Simulation summary

- YScTa2O8 (#3): DFT-PBEsol a-axis lattice constant 4.956 Å, cell parameter along the b axis 5.646 Å, cell length c 5.174 Å, density ρ 7.167 g/cm3, mean nearest-neighbor separation 1.965 Å, β (conventional cell) 93.41 °